{"formula": "a-InGaZnO₄ (cooling rate 3 K/ps)", "case": "hydroxyl's O at interstitial H (charge +1)", "xc": "r2SCAN with a full core hole", "remark": "such values missed their lab check; a learned potential made the glass; some sites include a lasting rearrangement of the glass", "O K-edge absorption centroid (528–548 eV, 1 eV broadening, calibrated to the measured ZnO peak, maximum over 33 sites) [eV]": 540.03, "1σ width of the distribution of O K-edge spectral centroids over 33 absorbing sites [eV]": 0.27, "O K-edge XAS centroid (528–548 eV, 1 eV broadening, calibrated to the measured ZnO peak, averaged over the 3 O sites bonded to 2 In) [eV]": 539.26, "E_centroid (O K-edge XAS, 528–548 eV, 1 eV broadening, calibrated to expt. ZnO peak, avg. of the 5 sites bonded to 2 In + 1 Zn) [eV]": 539.18, "E_centroid (O K-edge XAS, 528–548 eV, 1 eV broadening, calibrated to expt. ZnO peak, avg. of the 4 sites bonded to 1 In + 1 Ga) [eV]": 539.61, "site-averaged O K-edge XANES centroid for O coordinated by 1 In + 1 Ga + 1 Zn (3 sites, range 528–548 eV, broadening 1 eV, aligned to the experimental ZnO peak) [eV]": 539.31}
{"formula": "amorphous In-Zn oxide (In:Zn = 5:1)", "case": "O atom (of those within 4 Å) whose 1s level changes most at an O vacancy (charge +2)", "xc": "r2SCAN with a full core hole", "remark": "such values missed their lab check; a learned potential made the glass; some sites aren't minima in HSE06; some sites include a lasting rearrangement of the glass", "E_centroid (O K-edge XAS, 528–548 eV, 1 eV broadening, calibrated to expt. ZnO peak, avg. of the 4 sites bonded to 2 In + 1 Zn) [eV]": 538.51, "O K-edge XAS centroid (528–548 eV, 1 eV broadening, calibrated to the measured ZnO peak, averaged over the 7 O sites bonded to 3 In) [eV]": 538.13, "E_centroid (O K-edge XAS, 528–548 eV, 1 eV broadening, calibrated to expt. ZnO peak, avg. of the 8 sites bonded to 3 In + 1 Zn) [eV]": 538.15, "O K-edge XAS centroid (528–548 eV, 1 eV broadening, calibrated to the measured ZnO peak, averaged over the 13 O sites bonded to 4 In) [eV]": 538.11, "chemical shift of the O K-edge NEXAFS onset from the same atom's defect-free value, mean across 34 sites [eV]": -0.22, "displacement of the oxygen K-edge absorption threshold energy from the same atom's defect-free value, minimum over 34 sites [eV]": -1.16}
{"formula": "amorphous Ga₂O₃ (a-Ga₂O₃)", "case": "random O atom, defect-free", "xc": "LAK with a full core hole on r2SCAN geometries", "remark": "such values missed their lab check; a learned potential made the glass", "O K-edge XAS centroid (528–548 eV, 1 eV broadening, calibrated to the measured ZnO peak, averaged over the 56 O sites bonded to 3 Ga) [eV]": 538.94, "O K-edge XAS centroid (528–548 eV, 1 eV broadening, calibrated to the measured ZnO peak, averaged over the 5 O sites bonded to 4 Ga) [eV]": 538.96}
{"formula": "amorphous In-Ga-Zn oxide (In:Ga:Zn = 3:1:1)", "case": "random O atom, defect-free", "xc": "r2SCAN with half a core hole", "remark": "such values missed their lab check; a learned potential made the glass", "O K-edge XAS centroid (528–548 eV, 1 eV broadening, calibrated to the measured ZnO peak, averaged over the 9 O sites bonded to 3 In) [eV]": 538.38, "E_centroid (O K-edge XAS, 528–548 eV, 1 eV broadening, calibrated to expt. ZnO peak, avg. of the 9 sites bonded to 3 In + 1 Ga) [eV]": 538.70, "E_centroid (O K-edge XAS, 528–548 eV, 1 eV broadening, calibrated to expt. ZnO peak, avg. of the 5 sites bonded to 3 In + 1 Zn) [eV]": 538.40, "O K-edge XAS centroid (528–548 eV, 1 eV broadening, calibrated to the measured ZnO peak, averaged over the 6 O sites bonded to 4 In) [eV]": 538.31}
{"formula": "amorphous In-Zn oxide (In:Zn = 1:5)", "case": "hydroxyl's O at interstitial H (charge +1)", "xc": "LAK with a full core hole on r2SCAN geometries", "remark": "such values missed their lab check; a learned potential made the glass; some sites include a lasting rearrangement of the glass", "E_centroid (O K-edge XAS, 528–548 eV, 1 eV broadening, calibrated to expt. ZnO peak, avg. of 27 sites) [eV]": 539.49, "center of gravity of the O K-edge absorption spectrum between 528 and 548 eV (broadened by 1 eV, calibrated against the measured peak of ZnO, lowest of 27 sites) [eV]": 538.76, "O K-edge absorption centroid (528–548 eV, 1 eV broadening, calibrated to the measured ZnO peak, maximum over 27 sites) [eV]": 540.05, "1σ width of the distribution of O K-edge spectral centroids over 27 absorbing sites [eV]": 0.27, "E_centroid (O K-edge XAS, 528–548 eV, 1 eV broadening, calibrated to expt. ZnO peak, avg. of the 6 sites bonded to 1 In + 2 Zn) [eV]": 539.49, "O K-edge XAS centroid (528–548 eV, 1 eV broadening, calibrated to the measured ZnO peak, averaged over the 19 O sites bonded to 3 Zn) [eV]": 539.49}
{"formula": "amorphous In-Ga-Zn oxide (In:Ga:Zn = 2:1:3)", "case": "random O atom, defect-free", "xc": "r2SCAN with a full core hole", "remark": "such values missed their lab check; a learned potential made the glass", "E_centroid (O K-edge XAS, 528–548 eV, 1 eV broadening, calibrated to expt. ZnO peak, avg. of 56 sites) [eV]": 538.46, "center of gravity of the O K-edge absorption spectrum between 528 and 548 eV (broadened by 1 eV, calibrated against the measured peak of ZnO, lowest of 56 sites) [eV]": 537.80, "O K-edge absorption centroid (528–548 eV, 1 eV broadening, calibrated to the measured ZnO peak, maximum over 56 sites) [eV]": 539.11, "1σ width of the distribution of O K-edge spectral centroids over 56 absorbing sites [eV]": 0.28, "E_centroid (O K-edge XAS, 528–548 eV, 1 eV broadening, calibrated to expt. ZnO peak, avg. of the 3 sites bonded to 1 Ga + 2 Zn) [eV]": 538.68, "E_centroid (O K-edge XAS, 528–548 eV, 1 eV broadening, calibrated to expt. ZnO peak, avg. of the 3 sites bonded to 1 Ga + 3 Zn) [eV]": 538.42}